Calculated properties

* Ge(100)-(2×1), with one OH and one H on each dimer, and every OH on the same side of the row, reaction O-H* + SiH3(NiPr2) → O-SiH3* + HNiPr2 (first ligand exchange), 1.28 nm² cell: r2SCAN+rVV10 Si-O bond length of the newly formed bond in the product 1.64 Å
* Co(CO)<sub>3</sub> + HI → CoHI(CO)<sub>3</sub> (gas phase, oxidative addition): transition-state theory with Eckart tunneling on PBE0-D3(BJ)//ωB97X-D3(BJ) (remark: the same calculation in ωB97M-V missed its lab check on rates; overstated, as the saddle lies below the reactants; may be far slower at low pressure) decadic logarithm of the reaction rate constant in cm³ per molecule per second at 100 °C in the high-pressure limit -9.8, decadic logarithm of the reaction rate constant in cm³ per molecule per second at 200 °C in the high-pressure limit -10.1, decadic logarithm of the reaction rate constant in cm³ per molecule per second at 300 °C in the high-pressure limit -10.5, decadic logarithm of the reaction rate constant in cm³ per molecule per second at 400 °C in the high-pressure limit -10.7
* gas-phase DEA channel Zr(NH<sub>2</sub>)<sub>4</sub> + e⁻ → Zr(NH<sub>2</sub>)<sub>3</sub>⁻ + NH<sub>2</sub>: r2SCAN-D4//ωB97X-D3(BJ) (remark: not checked against measurements) thermodynamic energy threshold E<sub>thr</sub> at 0 K 4.03 eV
* W(110) (clean surface), reaction [C2H3O2]* + Hf(NMe2)4 → NMe2* + [C2H3O2]Hf(NMe2)3* (Hf(NMe2)4 = tetrakis(dimethylamido)hafnium) at a full inhibitor layer of acetic acid (bound by AcOH → C2H3O2* + ½ H2; 7.4 per nm²), less one molecule per cell,, surface cell area 1.48 nm², p = 10 Pa: transition-state theory on optB88-vdW//r2SCAN+rVV10 (remark: not checked against measurements; from a constrained structure, not a true saddle; with estimated vibrations) log10(k/s⁻¹) from the adsorbed state at 250 °C -42.2
* flat, uncovered (100) face of IrSi in the MnP structure, ending in a layer of Si atoms, termination with the outermost layer 0.76 Å above the (Si) layer beneath it, primitive surface unit cell: PBEsol+SOC + Boltzmann transport (remark: the same calculation in r2SCAN missed its lab check on pure metals) 1 − p, with p the Fuchs specularity parameter (0 for specular reflection) 0.577, one surface's contribution to (ρ − ρ<sub>0</sub>)d in a thick film, averaged over all current directions 12.27 μΩ cm nm, one surface's contribution to (ρ − ρ<sub>0</sub>)d in a thick film with current along [010] 1.51 μΩ cm nm, one surface's contribution to (ρ − ρ<sub>0</sub>)d in a thick film with current along [001] 23.06 μΩ cm nm, fraction of drift momentum lost in electron scattering, 1 - p, before relaxation (0 if specular) 0.622, resistivity increase due to surface scattering times film thickness, per surface, for thick films with specularity set to zero 21.27 μΩ cm nm
* TiCr2 in Fd-3m: TASK (remark: not checked against measurements) ρλ at constant λ 13.7 ×10⁻¹⁶ Ω m²
* ligand-dissociation step Ru(CH<sub>3</sub>C(CH<sub>2</sub>)CHC(CH<sub>2</sub>)CH<sub>2</sub>)* ⟶ Ru* + CH<sub>3</sub>C(CH<sub>2</sub>)CHC(CH<sub>2</sub>)CH<sub>2</sub>* at the Ru(10-15) surface: optB88-vdW//rev-vdW-DF2 (remark: this method puts whole depositions too far uphill) reaction energy at infinite separation of the adsorbed species -0.08 eV
* gas-phase dissociative ionization e⁻ + Hf(NH2)(NMe2)3 → Hf(NMe2)3⁺ + NH2 + 2 e⁻: B2GP-PLYP-D3(BJ)//ωB97X-D3(BJ) (remark: not checked against measurements) thermodynamic energy threshold E<sub>thr</sub> at 0 K 9.80 eV
* gaseous Rh(O)H2⁻, singlet, anion of: dihydridooxorhodium: PBE0-D3(BJ)//ωB97X-D3(BJ) E(triplet) − E(singlet) 0.13 eV
* ScRe<sub>2</sub> in P6<sub>3</sub>/mmc, no. 194, r2SCAN-optimized geometry: r2SCAN + Boltzmann transport with a constant relaxation time (remark: this method missed its lab check on Hall coefficients for a constant mean free path; the mean Hall coefficient's sign depends on the scattering that is assumed) ordinary low-field Hall coefficient R<sub>H</sub> for B ∥ a at 295 K (negative for electrons) -0.562 ×10⁻¹⁰ m³/C, normal Hall coefficient at 295 K in a weak magnetic field parallel to c (negative for n-type conduction) 5.81 ×10⁻¹⁰ m³/C, ordinary R<sub>H</sub> at 295 K (low-field limit, directional average, negative if electron-like) 1.56 ×10⁻¹⁰ m³/C
* amorphous In-Ga-Zn oxide (In:Ga:Zn = 1:1:2), H atom (neighbours Zn at 1.80 Å (which has 3 O), Zn at 1.83 Å (4 O); nearest O at 2.32 and 2.42 Å) with the most spin in its sphere at interstitial H (charge 0; as H on metal; nearest metals Zn at 1.8 Å, Zn at 1.8 Å, Ga at 2.5 Å, Zn at 2.9 Å and Zn at 3.0 Å): HSE06 on r2SCAN geometries (remark: a learned potential made the glass; the structure isn't a minimum in HSE06; this form is never the stable one in HSE06) isotropic hyperfine coupling a<sub>iso</sub>(¹H) 897 MHz, ¹H hyperfine coupling tensor principal component (smallest in magnitude) 894 MHz, ¹H HFCC (intermediate-magnitude principal component) 896 MHz, principal ¹H hyperfine coupling constant of greatest magnitude 900 MHz
* gaseous Mo(EtCp)(CO)2⁺, rearranged, cation of: dicarbonyl(ethylcyclopentadienyl)molybdenum: ωB97M-V//ωB97X-D3(BJ) (remark: a ground state's spin is unsure) spin multiplicity of the ground state 1
* amorphous InGaZnO4 (cooled at 270 K/ps), O atom (bonded to 1 Ga and 3 Zn; 3.16 Å from the defect) at interstitial H (charge -1; as a hydroxyl; nearest metals Zn at 2.4 Å, Zn at 2.5 Å, In at 2.7 Å, In at 2.8 Å and Ga at 3.2 Å): HSE06 on r2SCAN geometries (remark: such values missed their lab check; a learned potential made the glass; metals trap two of the electrons, and in HSE06 such forms are almost never as stable as charge +1) NQCC C_Q for ¹⁷O 1.94 MHz
* α-cristobalite SiO2(101) with 4.9 single silanols per nm², band of the O-H stretch of hydrogen-bonded OH bonded to Si (the 3rd highest in wavenumber of 3 such; one mode per cell) at the reacting site after the step O-H* + Si(nPr)(OMe)3 → O-Si(nPr)(OMe)2* + MeOH, 1.6 nm² cell: rev-vdW-DF2 (remark: not checked against measurements; the product may have lower forms) IR intensity per cell with the field normal to the surface 260 km/mol
* Ir-for-Ru substitution in amorphous Ru<sub>50</sub>Ti<sub>50</sub>, averaged over the different sites: r²SCAN (remark: this method missed its lab check; a learned potential made the glass; sites were chosen for an easy hop of the host's atom) excess activation energy of vacancy-mediated hopping over Ru's own (hop barrier difference less vacancy binding) -0.18 eV
* the aqueous equilibrium [Zr(HPO4)(OH)2(H2O)3] ⇌ [Zr(HPO4)(OH)3(H2O)2]⁻ + H⁺, ligand, in any protonation state: phosphate: ωB97M-V/SMD//B3LYP-D4 with 12 explicit outer waters plus a DLPNO-CCSD(T) correction found without them (remark: the same calculation in ωB97M-V/SMD missed its lab check; the method's mean absolute error on like measurements is 1.9 log units) acidity constant pK_a at 25 °C 6.4
* Rh in Fm-3m, cleavage through a sheet of As on Rh sites in the (111) plane, 4.0 As per nm² or 1 per 4 primitive cells of the plane, neutral cell, cut between atomic planes 2.19 Å apart, with As on the relaxed surface after cleaving: r²SCAN Bader charge on As 0.11 e, d<sub>min</sub>(As-Rh) 2.486 Å, height h_As above the highest host surface atom 0.02 Å
* sphalerite-type GaN with Zn and Hf occupying 12.5% and 12.5% of the cation sublattice, respectively, σ = 0, single SQS configuration, Ga<sub>36</sub>Zn<sub>6</sub>Hf<sub>6</sub>N<sub>48</sub>: GGA-PBEsol (remark: not checked against measurements) energy relative to the wurtzite phase -0.6 meV per formula unit
* amorphous In-Ga oxide (In:Ga = 1:5), Ga atom (neighbours O at 1.88, 1.88 and 1.90 Å; H at 1.53 Å; nearest metal Ga at 2.93 Å; 1.53 Å from the defect) at interstitial H (charge -1; as H on metal; nearest metals Ga at 1.5 Å, Ga at 2.8 Å, Ga at 3.1 Å, Ga at 3.3 Å and In at 3.4 Å): r²SCAN (remark: not checked against measurements; a learned potential made the glass; usually not the lowest form at this charge; without the cell's charged background, about 0.2 eV higher per unit of positive charge; with the core hole its sign may differ) Ga 1s binding energy shift without final-state effects, relative to the Ga average in the defect-free film -0.54 eV, initial-state contribution to the Ga 1s binding energy shift, referenced to the same atom with no defect present -0.64 eV
* gas-phase reaction Al(CH3)ClF → AlCl + CH3F: transition-state theory on r2SCAN-D4//PBE0-D3(BJ) with Lindemann falloff (remark: the same calculation in ωB97M-V missed its lab check on main-group rates; the program warned about an electronic state) log10 of the rate coefficient in s⁻¹ at 300 °C with N<sub>2</sub> as bath gas at 100 Pa -25.3
* PtAl<sub>2</sub> in Fm-3m, no. 225, F at a vacancy trap on the Pt sublattice, nearest neighbors of F: 2 Al: r²SCAN Bader charge on F -1.01 e, fluorine atomic volume V from Bader partitioning 14.1 Å^3
* single gas-phase pair of neutral Se atoms, lowest electronic state found, classical scattering by the repulsive part of the potential, Se striking Se at rest, by laboratory energy: scalar-relativistic r2SCAN (remark: not checked against measurements) nuclear contribution to the stopping cross section at 200 eV 418 eV Å², nuclear contribution to the stopping cross section at 600 eV 769 eV Å², nuclear contribution to the stopping cross section at 2000 eV 1410 eV Å², nuclear contribution to the stopping cross section at 6000 eV 2210 eV Å²
* wurtzite Al<sub>0.67</sub>Sc<sub>0.33</sub>N containing 8.33 at.% yttrium relative to total cations, (0001) film, -2% biaxial strain, one Al<sub>28</sub>Sc<sub>16</sub>Y<sub>4</sub>N<sub>48</sub> SQS: r²SCAN (remark: the same calculation in HSE06 missed its lab check) calculated E<sub>g</sub> (counting any defect levels) 3.55 eV
* aluminum–selenium neutral-atom pair in isolation, lowest state found, referenced to the free atoms: scalar-relativistic MP2 (remark: not checked against measurements) interaction energy at a separation of 0.2 Å 8429.5 eV, interaction energy at a separation of 0.25 Å 5281.0 eV, interaction energy at a separation of 0.3 Å 3448.3 eV, interaction energy at a separation of 0.35 Å 2333.9 eV, interaction energy at a separation of 0.4 Å 1642.1 eV, interaction energy at a separation of 0.45 Å 1198.5 eV
* gaseous InCl(OH), name: chloro(hydroxo)indium: ωB97M-V//ωB97X-D3(BJ) cation energy change on optimisation from the neutral molecule's geometry -1.01 eV, energy of the optimised anion relative to the vertically formed anion -0.62 eV
* Ge-substituted GaN (P63mc, Ga-site dopant fraction 2.08%, dopant density 9.2×10²⁰ cm⁻³), neutral dopants on a regular lattice, r2SCAN cell of the dopant-free crystal, SOC off: LAK on r2SCAN geometries (remark: not checked against measurements) E<sub>F</sub> − E<sub>C</sub> (rigid-band approximation, undoped host at the same electron concentration) 1.134 eV, D(E<sub>F</sub>) for rigid bands of the pure host at matched electron density 1.7e+21 per eV per cm³
* 4H-SiC, fluorine replacing carbon, 4H polytype, C(h) site, q = +3, no phonon-carrier scattering, defect concentration 1×10²⁰ cm⁻³, T = 300 K, RTA: r2SCAN + T-matrix and Boltzmann transport (remark: this method missed its lab check on dopants that give free carriers; the defect's scattering is probably a little low; rough, as a distortion around the defect is nearly unstable) phonon frequency at 50% thermal conductivity accumulation 2.6 THz, phonon mean free path (MFP) at which cumulative κ reaches 50% of the total 1100 nm
* AlN, interstitial oxygen, charge state +1, 1 unpaired electron: HSE minimum principal value of the onsite force-constant tensor Φ<sub>ii</sub> of the oxygen atom 3.7 eV/Å², on-site force constant of O along the intermediate principal axis 20.2 eV/Å², on-site force constant of O along the stiffest direction 46.1 eV/Å²
* amorphous In-Zn oxide (In:Zn = 1:3), Zn atom (with a share of the trapped electrons; neighbours O at 2.01, 2.01 and 2.12 Å; nearest metal Zn at 2.44 Å; 4.29 Å from the defect) at interstitial H (charge -1; as a hydroxyl; nearest metals Zn at 2.2 Å, Zn at 2.4 Å, Zn at 2.4 Å, In at 2.6 Å and Zn at 2.7 Å): HSE06 on r2SCAN geometries (remark: such values missed their lab check; a learned potential made the glass; it may ionize in a larger cell; metals trap two of the electrons, and in HSE06 such forms are almost never as stable as charge +1; includes a lasting rearrangement of the glass) ⁶⁷Zn quadrupole coupling constant (C_Q) -20.0 MHz, electric field gradient asymmetry parameter 0.19
* bixbyite In2O3 in Ia-3, vacancy of In, on the In site with 6 O neighbours at a mean 2.19 Å, net spin 2 μB at charge +1 and 1 μB at charge 0: DD-r2SCAN (remark: the same atoms are lower as another defect; the host also self-traps holes; such values missed their lab check) vertical photoluminescence energy for hole capture at charge 0 0.35 eV, E<sub>opt</sub> (vertical), hole photoionization to the valence band from charge +1 2.59 eV
* unsupported (001) nanosheet of 7 cation layers taken from the θ polymorph of Al<sub>2</sub>O<sub>3</sub> (C2/m), Miller indices referred to a 11.8 × 2.9 × 5.6 Å cell, clean surface: HSE06 on r2SCAN+rVV10 geometries (remark: not checked against measurements) E<sub>surf</sub> (mean of both faces) 1.75 J m⁻², energy relative to the bulk α (corundum, R-3c) phase 311.6 meV per cation, energy of the crystal that it was cut from relative to the bulk α (corundum, R-3c) phase 44.9 meV per cation, absolute electrostatic potential energy difference between the vacuum regions on either side of the slab 1.81 eV
* cleavage of hydrogen from surface-bound CH<sub>3</sub>C(CH<sub>2</sub>)N, with CH<sub>2</sub>C(CH<sub>2</sub>)N and H both staying adsorbed, on NiSi<sub>2</sub>(111) terminated by silicon: harmonic transition-state theory on rev-vdW-DF2 (remark: this method missed its lab check on barriers) log10 of the forward rate coefficient in s⁻¹ at 200 °C 3.3, log10 of the forward rate coefficient in s⁻¹ at 300 °C 4.9, log10 of the forward rate coefficient in s⁻¹ at 400 °C 6.0, log10 of the reverse rate constant in s⁻¹ at 300 °C, per site at unit coverages 4.8